Simulation summary

- orthorhombic WCu3 (Immm): EAM (force field) arithmetic mean of the Voigt and Reuss shear moduli 40.45 GPa, Hill-averaged Young's modulus 111.3 GPa, Poisson's ratio (Voigt–Reuss–Hill average) 0.376, polycrystalline P-wave velocity 4.175 km s⁻¹, transverse elastic wave velocity in the polycrystal 1.861 km s⁻¹, elastic Debye temperature θ_D 263.8 K
- C4H8N2O2Se (P-1), +1.5% uniaxial strain along [010]: DSH calculated minimum direct energy gap 5.152 eV